| Crystal | Symmetry | Case | Theory | Computed electronic gap between occupied and empty levels [eV] |
|---|---|---|---|---|
| CdHg2Se3 | P3m1, no. 156 | - | HSE06 hybrid DFT | 0.282 |
| Al2Ga2AsPSb2 | Pm, no. 6 | Si substituting for Al (next to 1 As and 3 Sb), 25% Si | PBEsol+D3 | 0.000 |